Computed values

Q: What does PBEsol give for InBr2I (No. 194)?
A: The harmonic mean of the directional hole effective masses is 1.181 mₑ, the elastic tensor component C11 is 8.68 GPa, the elastic tensor component C12 is 8.11 GPa, the elastic tensor component C13 is 15.50 GPa and the elastic tensor component C33 is 32.40 GPa.

Q: What does LDA give for AlYN2 (No. 12)?
A: The harmonic mean of the directional hole effective masses is 0.948 mₑ, the G_VRH is 62.22 GPa, the Young's modulus E in the Hill approximation is 162.3 GPa, the Poisson's ratio (Voigt–Reuss–Hill average) is 0.304 and the longitudinal wave velocity of the polycrystalline aggregate is 7.039 km/s.

Q: What does r²SCAN give for SnCaSeTe (No. 25)?
A: The harmonic mean of the directional hole effective masses is 0.093 mₑ.

Task: estimate the LDA result for AuAg2LiNa2C6 (No. 5).
Answer: harmonic mean of the directional hole effective masses 1.724 mₑ and Na2LiAg3C6–Na2LiAu3C6 mixing energy (R32 endmembers as reference) -1.151 meV/atom